{"compound": "gas-phase dissociative ionization e⁻ + Al(vinyl)Cl2 → AlCl2⁺ + C2H3 + 2 e⁻", "method": "r2SCAN-D4//ωB97X-D3(BJ)", "remark": "not checked against measurements", "thermodynamic threshold (T = 0 K) [eV]": 11.58}
{"compound": "the gas-phase ion-pair formation e⁻ + FeI(CO)2 → Fe(CO)2⁺ + I⁻ + e⁻", "method": "ωB97M-V//ωB97X-D3(BJ)", "remark": "not checked against measurements", "thermodynamic threshold (T = 0 K) [eV]": 6.39}
{"compound": "gas-phase DEA pathway from ZrCl3(NSi2H6) to the fragment anion NSi2H6⁻ and its neutral counterpart ZrCl3", "method": "B2GP-PLYP-D3(BJ)//ωB97X-D3(BJ)", "remark": "not checked against measurements", "thermodynamic threshold (T = 0 K) [eV]": 1.93}
{"compound": "gas-phase dissociative ionization e⁻ + SiH2(NMe3) → SiH(NMe3) + H⁺ + 2 e⁻", "method": "ωB97M-V//ωB97X-D3(BJ)", "remark": "not checked against measurements", "thermodynamic threshold (T = 0 K) [eV]": 16.83}
{"compound": "capture of a free electron by vapor-phase Ru(PF3)4 with dissociation to Ru(PF3)3⁻ + PF3", "method": "B2GP-PLYP-D3(BJ)//ωB97X-D3(BJ)", "remark": "not checked against measurements", "thermodynamic threshold (T = 0 K) [eV]": -0.63}
{"compound": "gas-phase dissociative electron attachment e⁻ + V(NEtMe)3 → V(NEtMe)2 + NEtMe⁻", "method": "PBE0-D3(BJ)//ωB97X-D3(BJ)", "remark": "not checked against measurements", "thermodynamic threshold (T = 0 K) [eV]": 2.51}
{"compound": "gas-phase dissociative ionization e⁻ + GeMe3Cl → GeMe3 + Cl⁺ + 2 e⁻", "method": "ωB97M-V//ωB97X-D3(BJ)", "remark": "not checked against measurements", "thermodynamic threshold (T = 0 K) [eV]": 17.49}
{"compound": "gas-phase dissociative ionization e⁻ + MoCp(NO) → MoCp⁺ + NO + 2 e⁻", "method": "r2SCAN-D4//ωB97X-D3(BJ)", "remark": "not checked against measurements; a ground state's spin is unsure", "thermodynamic threshold (T = 0 K) [eV]": 9.70}
{"compound": "dissociative attachment process e + AlOCl2 → Cl⁻ + AlOCl in the gas phase", "method": "B2GP-PLYP-D3(BJ)//ωB97X-D3(BJ)", "remark": "not checked against measurements", "thermodynamic threshold (T = 0 K) [eV]": -0.40}
{"compound": "gas-phase dissociative electron attachment e⁻ + SiH3(SiMe3) → SiH3⁻ + SiMe3", "method": "ωB97M-V//ωB97X-D3(BJ)", "remark": "not checked against measurements", "thermodynamic threshold (T = 0 K) [eV]": 1.96}
{"compound": "the gas-phase dissociative electron attachment e⁻ + AlH2Me → AlH2 + CH3⁻", "method": "CCSD(T)//ωB97X-D3(BJ)", "remark": "not checked against measurements", "thermodynamic threshold (T = 0 K) [eV]": 3.44}
{"compound": "gas-phase dissociative ionization e⁻ + BCl(NEt2) → B(NEt2)⁺ + Cl + 2 e⁻", "method": "PBE0-D3(BJ)//ωB97X-D3(BJ)", "remark": "not checked against measurements", "thermodynamic threshold (T = 0 K) [eV]": 11.66}
{"compound": "gas-phase dissociative ionization e⁻ + GaMe2(OEt) → GaMe(OEt)⁺ + CH3 + 2 e⁻", "method": "B2GP-PLYP-D3(BJ)//ωB97X-D3(BJ)", "remark": "not checked against measurements", "thermodynamic threshold (T = 0 K) [eV]": 9.51}
{"compound": "gas-phase dissociative ionization e⁻ + PhCF3 → C7H4F3⁺ (SMILES FC(F)(F)c1[c]cccc1) + H + 2 e⁻", "system": "parent molecule: trifluoromethylbenzene", "method": "PBE0-D3(BJ)//ωB97X-D3(BJ)", "thermodynamic threshold (T = 0 K) [eV]": 13.49}
{"compound": "process GeOF(g) + e⁻ → GeO(g) + F⁺(g) + 2e⁻", "method": "r2SCAN-D4//ωB97X-D3(BJ)", "remark": "not checked against measurements", "thermodynamic threshold (T = 0 K) [eV]": 20.37}
{"compound": "gas-phase dissociative electron attachment e⁻ + MoO2Cl(NMe2) → MoO2(NMe2)⁻ + Cl", "method": "PBE0-D3(BJ)//ωB97X-D3(BJ)", "remark": "not checked against measurements", "thermodynamic threshold (T = 0 K) [eV]": 2.94}
{"compound": "capture of a free electron by vapor-phase Pd(CO)4 with dissociation to Pd(CO)3⁻ + CO", "method": "r2SCAN-D4//ωB97X-D3(BJ)", "remark": "not checked against measurements", "thermodynamic threshold (T = 0 K) [eV]": -0.62}
{"compound": "the gas-phase dissociative electron attachment e⁻ + NHF → NF⁻ + H", "method": "B2GP-PLYP-D3(BJ)//ωB97X-D3(BJ)", "remark": "not checked against measurements", "thermodynamic threshold (T = 0 K) [eV]": 2.91}
{"compound": "dissociative electron attachment to gas-phase PbOF2 yielding PbF2⁻ + O", "method": "CCSD(T)//ωB97X-D3(BJ)", "remark": "not checked against measurements", "thermodynamic threshold (T = 0 K) [eV]": -0.66}
{"compound": "process CF3NO(g) + e⁻ → CF3N(g) + O⁺(g) + 2e⁻", "system": "parent molecule: trifluoronitrosomethane", "method": "CCSD(T)//ωB97X-D3(BJ)", "thermodynamic threshold (T = 0 K) [eV]": 18.51}
{"compound": "the gas-phase dissociative electron attachment e⁻ + TeMeBr → TeMe + Br⁻", "method": "CCSD(T)//ωB97X-D3(BJ)", "remark": "not checked against measurements", "thermodynamic threshold (T = 0 K) [eV]": -1.15}
{"compound": "ion-pair production in the gas phase (e + Ru(CO)4(PF3) → CO⁺ + Ru(CO)3(PF3)⁻ + e)", "method": "ωB97M-V//ωB97X-D3(BJ)", "remark": "not checked against measurements", "thermodynamic threshold (T = 0 K) [eV]": 13.62}
{"compound": "capture of a free electron by vapor-phase CHF2CF2CH2F with dissociation to CHF2CF2⁻ + CH2F", "system": "parent molecule: 1,1,2,2,3-pentafluoropropane", "method": "ωB97M-V//ωB97X-D3(BJ)", "remark": "not checked against measurements", "thermodynamic threshold (T = 0 K) [eV]": 2.40}
{"compound": "gas-phase dissociative electron attachment e⁻ + SiEtCl3 → SiCl3⁻ + C2H5", "method": "B2GP-PLYP-D3(BJ)//ωB97X-D3(BJ)", "remark": "not checked against measurements", "thermodynamic threshold (T = 0 K) [eV]": 0.96}